Calculated properties

HSE gives monoclinic Fe2GeO5 (C2/c, #15) a computed energy band gap of 3.53 eV.

r²SCAN+rVV10 predicts that monoclinic MoSn3O6 (P2_1, #4) has a net spin moment of 0.00 Bohr magnetons per atom.